Li2CS3 in P21/m | HISS | theoretical energy gap: 2.75 eV
Ti₃Si₅ in P6̄2m, no. 189, using the Sc₃Si₅ cell parameters | vdW-DF-C09 | theoretical energy gap: 0.00 eV
Ba₂CrSbSO₅ in I4mm, no. 107 | AM05 | theoretical energy gap: 0.00 eV
Ag₂CdSnSTe₃ in Cm, no. 8, under uniaxial strain of -3% in the [010] direction | evGW0@r2SCAN | theoretical energy gap: 0.53 eV